A nitrogen–silicon divacancy in orthorhombic Si$_2$N$_2$O (Cmc2$_1$, no. 36) (charge +1, spin 1, about C1 symmetry, nucleus: N with 1 N at 1.40 Å and 2 Si at 1.82 to 1.95 Å, 5.05 Å from the atom with the most spin) was studied in HSE06, where its nitrogen-14 hyperfine interaction tensor eigenvalue closest to zero equals -1.36 MHz, its principal component of A(¹⁴N) with the second-largest magnitude equals -1.68 MHz, its largest-magnitude principal value of the ¹⁴N hyperfine tensor equals 35.8 MHz and its core polarisation term of the ¹⁴N isotropic HFCC equals -12.3 MHz.
Mg on Si's site next to O on N's site in β-Si3N4 (P63/m) (charge 0, spin 1/2, on the N site with 3 Si at a mean 1.74 Å, about C1 symmetry, nucleus: N with 2 Si at 1.74 Å and 1 Mg at 2.00 Å, with the most spin) was studied in HSE06, where its nitrogen-14 hyperfine interaction tensor eigenvalue closest to zero equals -12.2 MHz, its principal component of A(¹⁴N) with the second-largest magnitude equals -12.3 MHz, its largest-magnitude principal value of the ¹⁴N hyperfine tensor equals 95.2 MHz and its core polarisation term of the ¹⁴N isotropic HFCC equals -35.3 MHz.
Antisite Ga on the N sublattice in hexagonal GaN (charge 0, spin 1, about C3v symmetry, nucleus: N with 4 Ga at 1.91 to 1.96 Å, 3.28 Å from the atom with the most spin, mean of 3 alike) was studied in HSE06, where its nitrogen-14 hyperfine interaction tensor eigenvalue closest to zero equals 0.60 MHz, its principal component of A(¹⁴N) with the second-largest magnitude equals 0.68 MHz, its largest-magnitude principal value of the ¹⁴N hyperfine tensor equals 1.72 MHz and its core polarisation term of the ¹⁴N isotropic HFCC equals -0.29 MHz.
Within HSE06, a vacancy on the N sublattice next to an interstitial H atom in wurtzite AlN (P6$_3$mc, no. 186) (charge -1, spin 1/2, about C1 symmetry, nucleus: N with 4 Al at 1.87 to 1.90 Å, 1.9 Å from the atom with the most spin) is found to have a nitrogen-14 hyperfine interaction tensor eigenvalue closest to zero of 23.1 MHz, a principal component of A(¹⁴N) with the second-largest magnitude of 23.4 MHz, a largest-magnitude principal value of the ¹⁴N hyperfine tensor of 30.9 MHz and a core polarisation term of the ¹⁴N isotropic HFCC of -2.00 MHz.
A vacancy on the N sublattice in c-BN (charge +2, spin 1/2, about Td symmetry, nucleus: N with 4 B at 1.54 to 1.57 Å, 3.78 Å from the atom with the most spin, mean of 12 alike) was studied in HSE06, where its nitrogen-14 hyperfine interaction tensor eigenvalue closest to zero equals 0.89 MHz, its principal component of A(¹⁴N) with the second-largest magnitude equals 0.92 MHz, its largest-magnitude principal value of the ¹⁴N hyperfine tensor equals 1.34 MHz and its core polarisation term of the ¹⁴N isotropic HFCC equals -0.09 MHz.